Calculated properties

harmonic transition-state theory on optB88-vdW//rev-vdW-DF2 predicts that the reaction Ta(Cp)* + H* → Ta* + CpH* on Al-terminated Al3Ta(110) (remark: the same calculation in rev-vdW-DF2 missed its lab check on barriers; only an estimate, as no saddle converged) has a log10 of the forward rate constant in s⁻¹ (200 °C, per site at unit coverages) of -16.0, a log10 of the forward rate constant in s⁻¹ (300 °C, per site at unit coverages) of -10.6, a log10 of the forward rate constant in s⁻¹ (400 °C, per site at unit coverages) of -6.9 and a log10 of the backward rate constant in s⁻¹ (300 °C, per site at unit coverages) of 9.2. r²SCAN+rVV10 predicts that an F atom (bonded to W, and to Ni of the surface) of intact adsorbed WF6 on bare NiSi (010) substrate (Pnma axes, b < a, c) (coverage 0.89 per nm²) (remark: the thin slab distorts; the surface is metastable, as it has a lower form; partly dissociated, with a bond stretched by over 18%; at best metastable, as a reacted form is lower) has a bond length F-W of 1.93 Å, a bond length F-Ni (to the surface) of 2.15 Å and a height above the adsorbate-free surface's top heavy atom of 2.1 Å. RPBE//rev-vdW-DF2 predicts that the reaction Ru(acac)3(g) + 3/2 BH3(g) → Ru(s) + 3/2 BH2OC(CH3)(CHC(CH3)(O))(g) + 3/2 Hacac(g) (Hacac: acetylacetone (enol), acac: acetylacetonate) (remark: this method missed its lab check, putting depositions too far uphill) has an electronic reaction energy of -3.83 eV, a reaction free energy with each gas at 1 bar (200 °C) of -4.21 eV, a reaction free energy with each gas at 1 bar (300 °C) of -4.31 eV and a reaction free energy with each gas at 1 bar (400 °C) of -4.40 eV. r²SCAN + T-matrix and Boltzmann transport predicts that a substitutional Te dopant in silicon (charge +2, no free-carrier scattering, 1e20 defects/cm³) (remark: this method missed its lab check on dopants that give free carriers) has a mean phonon-defect scattering rate from the mass change alone (1 THz) of 0.40 ns⁻¹, a mean phonon-defect scattering rate from the mass change alone (1.5 THz) of 2.8 ns⁻¹, a mean phonon-defect scattering rate from the mass change alone (2 THz) of 17 ns⁻¹, a mean phonon-defect scattering rate from the mass change alone (3 THz) of 330 ns⁻¹, a mean phonon-defect scattering rate from the mass change alone (4 THz) of 88 ns⁻¹ and a mean phonon-defect scattering rate from the mass change alone (6 THz) of 63 ns⁻¹. r²SCAN-D4//ωB97X-D3(BJ) gives the gas-phase dissociative ionization e⁻ + Zr(MeCp) → Zr⁺ + MeCp + 2 e⁻ (remark: not checked against measurements; a ground state's spin is unsure; an atom's spin-orbit lowering may be too small) a thermochemical threshold energy at 0 K of 10.55 eV. r2SCAN predicts that a periodically ordered alloy containing 1 Ga_Al per 2 Al lattice sites in aluminum nitride (space group P6_3mc, no. 186) (wurtzite structure, neutral AlGaN2 cell of symmetry P3m1, Ga fills whole (0001) planes, in tension along [0001], other stresses relaxed) has a strain energy (at 1% tensile strain) of 1.2 meV/atom, a strain energy (at 2.5% tensile strain) of 7.7 meV/atom, a strain energy (at 5% tensile strain) of 30.9 meV/atom, a strain energy (at 7.5% tensile strain) of 68.2 meV/atom, a strain energy (at 10% tensile strain) of 117.6 meV/atom and a strain energy (at 12.5% tensile strain) of 176.1 meV/atom. PBEsol gives the Σ9 (111)/(-1-15)[1-10] asymmetric tilt grain boundary in L12 Al3Sc (remark: not checked against measurements) a grain boundary energy of 0.834 J/m². rev-vdW-DF2 predicts that the reaction SiH2OC(CH3)(CHC(CH3)(O))* → acac* + SiH2* on Mo(321) (acac: acetylacetonate) (remark: this method missed its lab check) has an activation barrier from the adsorbed reactant of 0.61 eV. ωB97X-D3(BJ) gives gaseous YF3⁻ (doublet, anion of: yttrium trifluoride) a harmonic wavenumber (mode 1 of 6 in ascending order) of 132 cm-1, a harmonic wavenumber (mode 2 of 6 in ascending order) of 137 cm-1, a harmonic wavenumber (mode 3 of 6 in ascending order) of 139 cm-1, a harmonic wavenumber (mode 4 of 6 in ascending order) of 509 cm-1, a harmonic wavenumber (mode 5 of 6 in ascending order) of 510 cm-1 and a harmonic wavenumber (mode 6 of 6 in ascending order) of 517 cm-1. r2SCAN gives an In atom (bonded to 6 O; to 5 O without the defect; 2.63 Å from the defect) at interstitial H (charge -1; as a hydroxyl; nearest metals Zn at 2.4 Å, In at 2.6 Å, In at 2.7 Å, In at 2.7 Å and In at 2.8 Å) in amorphous In-Ga-Zn-O (In:Ga:Zn = 5:1:3) (remark: such values missed their lab check, which had only other elements; a learned potential made the glass; it may ionize in a larger cell; metals trap two of the electrons, and in HSE06 such forms are almost never as stable as charge +1) a quadrupole coupling C_Q of ¹¹⁵In of 122 MHz and a field-gradient asymmetry η of 0.84. LAK ΔSCF on r²SCAN geometries predicts that an In atom (with a share of the trapped electrons; neighbours O at 2.10, 2.19, 2.19 and 2.20 Å; nearest metal In at 2.80 Å; 3.04 Å from the defect) at interstitial H (charge -1; as a hydroxyl; nearest metals Zn at 2.5 Å, In at 2.7 Å, Ga at 2.9 Å, In at 3.0 Å and In at 3.0 Å) in amorphous InGaZnO4 (cooled at 270 K/ps) (remark: not checked against measurements; a learned potential made the glass; it may ionize in a larger cell; metals trap two of the electrons, and in HSE06 such forms are almost never as stable as charge +1; without the cell's charged background, about 0.2 eV higher per unit of positive charge) has a core-level In 3d binding-energy shift (relative to its element's mean in the defect-free film) of -0.81 eV. r²SCAN+rVV10 predicts that the reaction InMe3 → C3H8In* + H* (by C-H scission, with the H going to the surface's N; InMe3 = trimethylindium) on bare TiN(100) slab (1.16 nm² cell) (remark: not checked against measurements) has a reaction energy (from the separated reactants to the adsorbed products) of -0.22 eV. HSE06 on r²SCAN geometries predicts that a Zn atom (neighbours O at 1.88, 1.94, 1.97 and 2.01 Å; nearest metal Ga at 2.98 Å; 5.96 Å from the defect) at an O vacancy holding one H (charge 0; as H on metal; the missing O was bonded to 4 Zn; nearest metals Zn at 1.7 Å, Zn at 2.0 Å, Zn at 2.3 Å, Zn at 2.7 Å and Zn at 3.2 Å) in a-Ga-Zn-O (cation ratio Ga:Zn = 1:2) (remark: a learned potential made the glass; it may ionize in a larger cell; this form is never the stable one in HSE06) has a net s spin on the atom (in its PAW sphere) of 0.003 electrons, a net p spin on the atom (in its PAW sphere) of 0.004 electrons and a net d spin on the atom (in its PAW sphere) of 0.001 electrons. HSE06 ΔSCF on r²SCAN+rVV10 geometries predicts that a Cl atom (bonded to Al) of intact adsorbed AlMe2Cl on α-cristobalite SiO2(101) surface with 2.4 OSi(CH3)3 and 2.4 OH groups per nm² (coverage 0.61 per nm²) (remark: its lab check passed, but had no case like this; one of several forms of this termination) has a core-level Cl 2p3/2 binding energy (from the vacuum level of the adsorbate-free surface, calibrated to one measured line) of 203.19 eV. PBEsol predicts that 4H-SiC (space group P63mc) (4H polytype, hexagonal (h) C site) has a distance from C to Si (the 3 nearest Si) of 1.88 Å, a stretching force constant between C and Si (the 3 nearest Si) of 10.4 eV/Å², a distance from C to Si (the 4th nearest Si) of 1.90 Å and a stretching force constant between C and Si (the 4th nearest Si) of 9.7 eV/Å². HSE06 on r²SCAN geometries gives chlorine on a tellurium site at a coherent twin boundary (CTB) on (111) in zinc telluride (space group F-43m, no. 216) (a rotation twin, charge +1) (remark: not checked against measurements) a segregation energy (on the site nearest the fault plane, negative if bound, from the side of the polar fault on which the guest's energy is lower) of -0.011 eV.